Simulation summary

At the r2SCAN with HSE06 band edges level, a V_Ag center in monoclinic AgSnO(PO4) (space group #15) (remark: further charges may be stable) shows a PL FWHM (300 K, electron capture, initial charge 0) of 0.63 eV.
At the r2SCAN+rVV10 with HSE06 band edges level, a Sn_Te center in orthorhombic Te2SO7 (space group #31) (remark: further charges may be stable) shows a spectral width of the emission at T = 300 K (h⁺ capture, initial q = -2) of 0.71 eV.
At the r2SCAN+rVV10 with HSE06 band edges level, Ba vacancy in BaPtCl6 (space group C2/c) shows a PL FWHM (300 K, electron capture, initial charge -1) of 0.35 eV.
At the r2SCAN with HSE06 band edges level, an O_i center in tetragonal Hf2ON2 (space group #139) (remark: further charges may be stable) shows a spectral width of the emission at T = 300 K (h⁺ capture, initial q = -2) of 0.53 eV.
At the r2SCAN with HSE06 band edges level, Sn on Mg's site in Cu2MgSnSe4 (space group I-4) (remark: further charges may be stable) shows a spectral width of the emission at T = 300 K (h⁺ capture, initial q = +1) of 0.28 eV.
According to r2SCAN with HSE06 band edges, an O_N center in monoclinic YWN3 (yttrium tungsten nitride) (space group #15) (Wyckoff position 8f (0.13, 0.24, 0.15)) (remark: further charges may be stable) has a spectral width of the emission at T = 300 K (h⁺ capture, initial q = 0) of 0.41 eV.
According to r2SCAN with HSE06 band edges, a Zr_Y center in orthorhombic YSi3N5 (space group #19) has a spectral width of the emission at T = 300 K (h⁺ capture, initial q = 0) of 0.53 eV.
According to r2SCAN+rVV10 with HSE06 band edges, a Te_Al center in tetragonal Al2TeSe2 (space group #109) (remark: further charges may be stable) has a PL FWHM (300 K, electron capture, initial charge 0) of 0.41 eV.
At the r2SCAN with HSE06 band edges level, a V_O center in triclinic magnesium pyrosulfate (space group #2) (lattice site 2i, frac. coords [0.22, 0.52, 0.86]) (remark: From another starting structure this defect rearranged the whole cell, so a lower form exists, its energies are upper limits, and its levels may be wrong) shows a spectral width of the emission at T = 300 K (h⁺ capture, initial q = -1) of 0.86 eV.
According to DFT-HSE06, a Co_Mg center in cubic magnesium oxide (space group #225) has a spectral width of the emission at T = 300 K (h⁺ capture, initial q = -1) of 0.75 eV.
At the DD-RSH-CAM level, a Br_N center in β-silicon nitride (2c site (1/3, 2/3, 0.25)) (remark: further charges may be stable) shows a PL FWHM (300 K, electron capture, initial charge +2) of 0.89 eV.
At the r2SCAN with HSE06 band edges level, a V_Ca center in orthorhombic calcium selenogallate (space group #70) (8b position, fractional coordinates 0.12, 0.12, 0.62) shows a PL FWHM (300 K, electron capture, initial charge -1) of 0.34 eV.
At the r2SCAN with HSE06 band edges level, interstitial H in Na2Ba2UO2S4 (space group P-1) shows a spectral width of the emission at T = 300 K (h⁺ capture, initial q = 0) of 0.46 eV.
At the r2SCAN+rVV10 with HSE06 band edges level, a V_Hg center in tetragonal MgHgTe2 (magnesium mercury telluride) (space group #122) (remark: further charges may be stable) shows a PL FWHM (300 K, electron capture, initial charge -1) of 0.35 eV.
At the r2SCAN with HSE06 band edges level, a Be_Al center in berlinite (aluminum phosphate) (remark: further charges may be stable) shows a PL FWHM (300 K, electron capture, initial charge 0) of 0.95 eV.
According to r2SCAN+rVV10 with HSE06 band edges, an In_Sb center in orthorhombic InSbS3 (space group #62) has a spectral width of the emission at T = 300 K (h⁺ capture, initial q = -1) of 0.42 eV.
At the r2SCAN with HSE06 band edges level, a Sm_Ba center in tetragonal barium tungstate (remark: further charges may be stable) shows a spectral width of the emission at T = 300 K (h⁺ capture, initial q = 0) of 0.74 eV.
At the r2SCAN with HSE06 band edges level, interstitial Lu in Lu2WO6 (space group P212121) (remark: further charges may be stable) shows a spectral width of the emission at T = 300 K (h⁺ capture, initial q = +2) of 0.60 eV.
At the r2SCAN with HSE06 band edges level, Sb on Ge's site in Li2SrGeS4 (space group I-42m) shows a spectral width of the emission at T = 300 K (h⁺ capture, initial q = 0) of 0.47 eV.
According to r2SCAN+rVV10 with HSE06 band edges, a V_Se center in monoclinic PdGeSeS2 (space group #12) (remark: further charges may be stable) has a spectral width of the emission at T = 300 K (h⁺ capture, initial q = -1) of 0.29 eV.
At the r2SCAN with HSE06 band edges level, Mg on Al's site in Y3AlO6 (space group Cmc21) (remark: further charges may be stable) shows a PL FWHM (300 K, electron capture, initial charge 0) of 0.78 eV.
At the r2SCAN+rVV10 with HSE06 band edges level, Sn on Sb's site in YSbS3 (space group P21/m) shows a PL FWHM (300 K, electron capture, initial charge 0) of 0.35 eV.
According to r2SCAN with HSE06 band edges, a Li_Zn center in rhombohedral Sr3ZnPdO6 (strontium zinc palladium oxide) (space group #167) (remark: further charges may be stable) has a PL FWHM (300 K, electron capture, initial charge 0) of 0.48 eV.
At the r2SCAN with HSE06 band edges level, F vacancy in BaSr3F8 (space group Pm-3m) shows a spectral width of the emission at T = 300 K (h⁺ capture, initial q = 0) of 0.70 eV.